Simulation summary

With TASK, we obtain for a Si(001) substrate with a SiO$_2$ interfacial layer (IL) under Al$_2$O$_3$ (interface 3, the second interface of SiO2 with Al2O3) (remark: one small model of the interface; the same calculation in HSE06 missed its lab check) a valence band offset, E$_V$(a-SiO$_2$) − E$_V$(a-Al$_2$O$_3$) of -0.54 eV and a conduction band offset, E$_C$(a-Al$_2$O$_3$) − E$_C$(a-SiO$_2$) of -1.84 eV. Calculations on an In atom (bonded to 2 O at 2.15 to 2.18 Å and 1 Al at 2.68 Å; 1.3 Å from the defect's centre; 1.1 Å into the amorphous Al2O3 from the interface) at an O vacancy (charge 0; 2.0 Å into the amorphous Al2O3 from the interface) in a stack of amorphous InGaZnO$_4$ with an amorphous Al$_2$O$_3$ overlayer with HSE06 ΔSCF (remark: atoms' shifts narrowly missed their lab check; one small model of the interface; includes a wider rearrangement of the stack; not converged with the cell's size) yield an In 3d core-level shift relative to the same atom in the defect-free structure of 0.04 eV. Calculations on wurtzite-structure AlN with 25% of its cation sites occupied by Sc (uniform switching path through layered-hexagonal, (0001) film, ε$_{biax}$ = -2%, one quasirandom Al$_{36}$Sc$_{12}$N$_{48}$ cell) with PBEsol (remark: not checked against measurements) yield an energy barrier to polarisation reversal, ΔE$_b$ of 392.8 meV per formula unit and an end-point energy difference of the switching path (final minus initial) at fixed dopant arrangement of 3.4 meV per formula unit. Calculations on CoSi$_2$ [Fm-3m, No. 225] (fluorite structure, equibiaxial tensile strain in the (100) plane, relaxed along the plane normal) with RPBE (remark: past the first instability in r2SCAN) yield an average biaxial true stress at 14% equibiaxial strain of 23.0 GPa, an average biaxial true stress at 16% equibiaxial strain of 24.7 GPa, an average biaxial true stress at 18% equibiaxial strain of 26.1 GPa, an average biaxial true stress at 20% equibiaxial strain of 27.0 GPa, an average biaxial true stress at 22% equibiaxial strain of 27.6 GPa and an average biaxial true stress at 24% equibiaxial strain of 27.7 GPa. Calculations on an O atom (bonded to 1 In and 2 Ga; 2.73 Å from the defect) at interstitial H (charge -1; as a hydroxyl; nearest metals In at 2.6 Å, Zn at 2.6 Å, Ga at 3.0 Å, Ga at 3.0 Å and Ga at 3.1 Å) in low-density amorphous InGaZnO$_4$ (5.24 g/cm³) with LAK on r2SCAN geometries (remark: such values missed their lab check; a learned potential made the glass; metals trap two of the electrons, and in HSE06 such forms are almost never as stable as charge +1) yield a ¹⁷O quadrupole coupling constant (C_Q) of 4.19 MHz. Calculations on the reaction SiHCl* → Si* + HCl(g) (elimination from an adsorbed fragment; the group's Cl leaves with one of its own H atoms) bridging neighbouring atoms of two dimers in one row (Si and Si) on Si(001)-(2×1) with all other surface sites capped by H (2.36 nm² simulation cell) with HSE06-D3(BJ)//r2SCAN+rVV10 (remark: not checked against measurements; the reference surface relaxed to a lower form) yield an E$_a$ of 2.58 eV and a reverse barrier from the adsorbed products of 0.60 eV. Calculations on a complex of a vacancy on the oxygen sublattice and nitrogen at the oxygen position in monoclinic HfO$_2$ [P2$_1$/c, No. 14] (charge 0, spin 1/2, on the O site with 4 Hf at a mean 2.20 Å and the O site with 3 Hf at a mean 2.08 Å, about C1 symmetry, nucleus: Hf with 6 O at 2.06 to 2.25 Å and 1 N at 2.19 Å, 6.16 Å from the atom with the most spin) with HSE06 yield a Voronoi spin population of the atom of 0.008 electrons, a N$_s$↑ − N$_s$↓ in the atom's PAW sphere of 0.001 electrons and an integrated d spin density inside the atomic PAW sphere of 0.006 electrons. Calculations on a complex of the hydrogen interstitial and a vacancy on the oxygen sublattice in monoclinic ZrO$_2$ [P2$_1$/c, No. 14] (charge +1, at a 3-fold site of O, C1 symmetry, atom: the defect's H, with 3 Zr and 2 O as neighbours) with r2SCAN (remark: the H fills the vacancy) yield an on-site IFC along the stiffest principal axis (rest of the lattice fixed) of 6.32 eV/Å², an on-site force constant along the intermediate principal axis (all other atoms fixed) of 4.22 eV/Å², a minimum principal value of the onsite force-constant tensor Φ$_{ii}$ (all other atoms clamped) of 1.95 eV/Å² and a H − D isotopic difference in harmonic zero-point vibrational energy (ZPVE) of 56 meV. Calculations on the fcc copper (332) grain boundary (Σ11, symmetric tilt about [1-10]) with PBEsol + Landauer transport (remark: the same calculation in r2SCAN missed its lab check) yield an areal resistance of 0.184 fΩ m², a mean electron reflection probability of 17.1 % and a Landauer conductance per unit cross-sectional area of 0.9306 ×10¹⁵ S/m². Calculations on the aqueous conversion of [NbO(OH)2(H2O)3]⁺ (distorted octahedral, singlet) to [NbO(OH)2(H2O)2]⁺ (trigonal bipyramidal, singlet) (reaction balanced with liquid water) with ωB97M-V/SMD//B3LYP-D4 with no outer waters (remark: not checked against measurements) yield a standard free energy change ΔG° at 25 °C of 20.6 kJ mol⁻¹. With HSE06 on r2SCAN geometries, we obtain for an O atom (bonded to 2 In and 2 Zn; 2.72 Å from the defect) at an O vacancy holding two H (charge +2; as one H on metal and a hydroxyl; the missing O was bonded to 2 In and 1 Zn; nearest metals Zn at 1.9 Å, In at 2.0 Å, In at 2.3 Å, In at 3.2 Å and In at 3.4 Å) in amorphous indium zinc oxide with an atomic In:Zn ratio of 1:1 (remark: such values missed their lab check; a learned potential made the glass; the sign means little, as η is near 1) a ¹⁷O quadrupole coupling constant (C_Q) of 0.83 MHz. With rev-vdW-DF2, we obtain for the band of the N-H stretch of NH bonded to two Si (6 modes per cell) on β-Si$_3$N$_4$(10-10) functionalized with NH$_2$ at 4.5/nm² and NH at 4.5/nm² (slab model with a cell area of 1.3 nm²) (remark: such values missed their lab check in r2SCAN+rVV10) an intensity-weighted band center in the harmonic approximation of 3412 1/cm. With optB88-vdW//rev-vdW-DF2, we obtain for the surface reaction CF$_3$_ads → CF$_2$_ads + F_ads on single-crystal Mo(110) (remark: not checked against measurements) a ΔE of reaction with adsorbates at infinite separation of -1.02 eV. With optB88-vdW//rev-vdW-DF2, we obtain for the dissociation of SiBr$_4$* into SiBr$_3$* and Br* on the Si-terminated TiSi(210) surface (lattice parameters b < c < a) (remark: the same calculation in rev-vdW-DF2 missed its lab check; the saddle is mainly another motion than the bond's breaking) an activation barrier relative to the adsorbed reactant of 0.16 eV and an apparent activation barrier, referenced to the gas-phase reactant of -0.72 eV. With RPBE//r2SCAN+rVV10, we obtain for the reaction O-SiH3* + H2O2 → O-SiH2(OOH)* + H2 (co-reactant's ligand exchange; following O-H* + SiH3(NiPr2) → O-SiH3* + HNiPr2; the grafted Si is bonded to one O of the surface) on low-cristobalite SiO$_2$(101) with 4.9 single silanol groups per square nanometre (1.63 nm² simulation cell) (remark: not checked against measurements) a ΔE$_{ads}$ before reaction (negative if bound) of -0.33 eV, an E$_{rxn}$ (separated products vs. separated reactants) of -0.59 eV, an energy of reaction from isolated reactants to isolated products, at the best site identified of -0.89 eV, an E(adsorbed products) − E(separated reactants), before desorption of -0.55 eV and an E$_{des}$ (product) of -0.04 eV. With harmonic transition-state theory on RPBE//rev-vdW-DF2, we obtain for the surface reaction Al(N(CH$_3$)$_2$)2I(ads) → Al(N(CH$_3$)$_2$)I(ads) + N(CH$_3$)$_2$(ads) on γ-TiAl(110) with Al termination a log10(k$_1$/s⁻¹), forward step, T = 200 °C of 5.7, a log10(k$_1$/s⁻¹), forward step, T = 300 °C of 7.0, a log10(k$_1$/s⁻¹), forward step, T = 400 °C of 7.9, a log10 of the site-normalized backward rate constant in s⁻¹ at unit coverages, 300 °C of 5.3 and a log10 of the reactive sticking coefficient at 300 °C of -1.6. Calculations on near-interfacial V_In defect with one H atom added, a-HfO$_2$ on a-In$_3$GaZn$_2$O$_8$ (3.2 Å from interface 1 on the amorphous In$_3$GaZn$_2$O$_8$ side) with TASK (remark: one site in one model; shallow levels aren't counted) yield a thermodynamically stable charge state with E$_F$ at the valence band maximum of amorphous In$_3$GaZn$_2$O$_8$ of 0.00 e and an equilibrium defect charge in the n-type limit, E$_F$ = E$_C$ of amorphous In$_3$GaZn$_2$O$_8$ of -2 e. Calculations on O$_2$_ad on the Si termination of tetragonal MoSi$_2$(112) already bearing O adatoms at an areal density of 12.1 nm⁻² (periodic surface cell of 1.24 square nanometres) with r2SCAN+rVV10//rev-vdW-DF2 (remark: the same calculation in rev-vdW-DF2 missed its lab check on clean surfaces; the surface itself rearranges; it may split as it lands; the layer has a lower arrangement that the search missed; may include a further rebuilding of the surface) yield a chemisorption or physisorption energy (negative if bound) of -3.04 eV. Calculations on a Ga atom (neighbours O at 1.83, 1.86 and 1.89 Å; H at 1.58 Å; nearest metal Ga at 2.90 Å; 1.58 Å from the defect) at an O vacancy holding two H (charge +2; as one H on metal and a hydroxyl; the missing O was bonded to 1 In and 2 Ga; nearest metals Ga at 1.6 Å, In at 2.1 Å, Ga at 2.7 Å, Ga at 3.0 Å and In at 3.2 Å) in amorphous indium gallium oxide with an atomic In:Ga ratio of 1:1 with HSE06 ΔSCF on r2SCAN geometries (remark: not checked against measurements; a learned potential made the glass; without the cell's charged background, about 0.2 eV higher per unit of positive charge) yield a gallium 2p core-level binding energy minus its mean value in the film without defects of 0.15 eV. With rev-vdW-DF2, we obtain for SiF$_2$CH$_3$ on the (0001) surface of ruthenium a q$_{ads}$ (Bader) of -0.06 e, a ΔΦ (after minus before adsorption) at one adsorbate per 1.02 nm² of -0.24 eV and a highest harmonic vibrational frequency of the adsorbate of 3034 1/cm. Calculations on C on O's site next to N on O's site in alpha-Al2O3 [R-3c] (charge +1, spin 1, about C1 symmetry, nucleus: Al with 5 O at 1.86 to 1.99 Å and 1 C at 2.02 Å, 2.02 Å from the atom with the most spin) with HSE06 (remark: the ground state is unsure; the isotropic part lacks core polarization) yield a smallest-magnitude principal component of A(²⁷Al) of 56.3 MHz, a principal ²⁷Al hyperfine coupling of second-largest magnitude of 56.6 MHz and a ²⁷Al principal hyperfine constant A$_{ii}$ (largest in magnitude) of 78.2 MHz. Calculations on the reaction O-H* + Hf(OiPr)4 → O-Hf(OiPr)3* + iPrOH (Hf(OiPr)4 = tetraisopropoxohafnium) on Cu2O(100) with 5.6 bridging OH per nm² (a model of copper's native oxide) (1.43 nm² cell) with rev-vdW-DF2//r2SCAN+rVV10 (remark: not checked against measurements) yield an adsorbed-product state energy with respect to the isolated reactants of -1.53 eV, a reaction energy including product desorption, relative to the separated reactants of -0.89 eV and a byproduct desorption energy, E$_{des}$ of 0.63 eV. Calculations on a tetragonal P4mm KNbO$_3$(001) ferroelectric capacitor with Pd(001) electrodes under short-circuit boundary conditions (17 cation planes thick, ending in KO, fcc Pd strained to fit the film, abrupt single-domain model, planes counted from the interface that the polarization points away from) with r2SCAN+rVV10 (remark: not checked against measurements) yield an average cation Bader charge in cation layer 7 of 0.83 e, an average cation Bader charge in cation layer 8 of 2.86 e, an average cation Bader charge in cation layer 9 of 0.83 e, an average cation Bader charge in cation layer 10 of 2.86 e, an average cation Bader charge in cation layer 11 of 0.83 e and an average cation Bader charge in cation layer 12 of 2.86 e. With r2SCAN, we obtain for a Ga atom (bonded to 5 O; 3.48 Å from the defect) at an O vacancy holding one H (charge +1; as H on metal; the missing O was bonded to 3 Ga; nearest metals Ga at 1.7 Å, Ga at 1.9 Å, Ga at 2.5 Å, Ga at 3.1 Å and Ga at 3.5 Å) in amorphous Ga$_2$O$_3$ (a-Ga$_2$O$_3$) (remark: such values missed their lab check; a learned potential made the glass) a ⁷¹Ga quadrupole coupling C_Q (eQV_zz/h) of -14.7 MHz and a quadrupolar asymmetry parameter η$_Q$ of 0.34. Calculations on the reaction SiHSiH3(g) + H* → SiH2(SiH3)* (insertion in a surface bond) at a surface Sn atom next to Ge on H-terminated Ge(001)-(2×1) (2.56 nm² simulation cell) with HSE06-D3(BJ)//r2SCAN+rVV10 (remark: not checked against measurements; a structure isn't fully relaxed) yield a reaction energy relative to the separated reactants of -3.32 eV. With r2SCAN-D4//ωB97X-D3(BJ), we obtain for the pre-reaction complex of the gas-phase protolysis IrF$_6$ + N$_2$H$_4$ → Ir(NH$_2$NH)F$_5$ + HF (total spin 3/2) (remark: not checked against measurements; strong spin-orbit coupling is left out) an enthalpy change from the free reactants at 298 K of -161.7 kJ mol⁻¹. Calculations on the reaction RuO4 → RuO3* + O* at a full inhibitor layer of pyridine (bound by pyridine → C5H4N* + ½ H2; 4.5 per nm²), less one molecule per cell, on clean (100)-oriented TiN surface (1.78 nm² supercell, gas pressure 10 Pa) with transition-state theory on optB88-vdW//r2SCAN+rVV10 (remark: not checked against measurements; its electronic state is in doubt; with estimated vibrations) yield an Arrhenius activation energy of the reaction from the adsorbed state at 250 °C of 0.40 eV, a log10 of the rate constant from the adsorbed state in s⁻¹ at 250 °C of 9.3, a log10 of the rate constant of the reverse reaction in s⁻¹ at 250 °C of 9.8 and a log10 of the forward rate per site in s⁻¹ at 250 °C, ignoring the reverse reaction of 4.3. With HSE06 on r2SCAN geometries, we obtain for an H atom (neighbours Ga at 1.63 Å (which has 3 O), In at 2.06 Å (5 O); nearest O at 2.64 and 2.65 Å) at an O vacancy holding one H (charge 0; as H on metal; the missing O was bonded to 2 In and 1 Ga; nearest metals Ga at 1.8 Å, In at 2.2 Å, In at 2.3 Å, Ga at 3.0 Å and Ga at 3.4 Å) in amorphous In-Ga oxide (In:Ga = 1:2) (remark: a learned potential made the glass; this form is never the stable one in HSE06) a N$_s$↑ − N$_s$↓ in the atom's PAW sphere of 0.013 electrons. Calculations on V$_3$CAs [Cmcm, No. 63] (after r2SCAN structural relaxation, unit cell with a < c < b) with r2SCAN yield a ρ₀λ product along a (constant mean free path approximation) of 10.9 ×10⁻¹⁶ Ω m², a ρ₀λ product along b (constant mean free path approximation) of 17.3 ×10⁻¹⁶ Ω m², a c-axis ρ₀λ figure of merit in the constant-mean-free-path approximation of 11.0 ×10⁻¹⁶ Ω m² and a resistivity × mean free path (constant MFP, based on direction-averaged conductivity) of 12.5 ×10⁻¹⁶ Ω m². With r2SCAN+rVV10 + transition-state theory with a kT/h prefactor, we obtain for a regular Si-N bond near the interface of nitrided SiO2 on 4H-SiC(11-20) (0.8 Å into the 4H-SiC from interface 1, total charge 0, reaction: among the atoms of Si-N + H2O, a step that breaks Si-O and O-H and forms Si-O, Si-O and N-H) (remark: one path at one site in one model; a more direct path may be much lower; not checked against measurements) a log10 k$_f$ (k$_f$ in s⁻¹, ZPE-corrected) at 125 °C of -9.0, a log10 k$_f$ (k$_f$ in s⁻¹, ZPE-corrected) at 400 °C of 0.2, a log10 k$_r$ (s⁻¹, ZPE-corrected, T = 125 °C) of -1.7 and a log10 k$_r$ (s⁻¹, ZPE-corrected, T = 400 °C) of 4.5. Calculations on nitrogen substituting for oxygen in amorphous indium zinc oxide with In:Zn = 5:1 (O site, originally CN = 3 with r(O–In) = 2.06, 2.13, 2.24 Å, E$_C$ − E$_F$ = 0, w.r.t. ½N$_2$ and ½O$_2$) with HSE06 (remark: a learned potential made the glass; not checked against measurements, and a related check on crystals missed; one site in one model; includes a lasting rearrangement of the glass) yield a ΔE$_f$ (charge +1) of 4.18 eV. With RPBE//rev-vdW-DF2, we obtain for Al(C$_2$H$_5$)$_3$Cl(ads) → Al(C$_2$H$_5$)$_3$(ads) + Cl(ads) on Al-terminated θ-phase CuAl$_2$(001) (remark: this method puts whole depositions too far uphill) a ΔE of reaction with adsorbates at infinite separation of 0.06 eV.